When ordered In$_{0.5}$Ga$_{0.5}$Ni in P4/mmm is calculated with SevenNet-l3i5 (machine-learned potential), the elastic constant C44 is 29.06 GPa, the Poisson's ratio (Hill average) is 0.422, the longitudinal speed of sound in a polycrystal is 4.165 km/s, the transverse speed of sound in a polycrystal is 1.531 km/s and the elastic Debye temperature is 214.7 K.